## (110) cubic ordered Mg0.25Hg0.75S surface in P-43m, No. 215, top layer MgHgS2, then Hg2S2, from the bulk band edges
r²SCAN+rVV10 results
valence band maximum below the vacuum level: 5.99 eV

## (101) tetragonal Ti2Fe2RhIrAl2 surface in P-4m2, No. 115, top layer 2 Fe, then 2 Al, from the bulk band edges
r²SCAN results
valence band maximum below the vacuum level: 3.99 eV

## (100) orthorhombic AgPS surface in Pnma, No. 62, top layer S, then Ag, from the bulk band edges
r²SCAN results
valence band maximum below the vacuum level: 4.63 eV

## (20-1) monoclinic Sr2Sb2O2S3 surface in C2/m, No. 12, top layer S, then Sb, from the bulk band edges
HSE06 results
valence band maximum below the vacuum level: 4.71 eV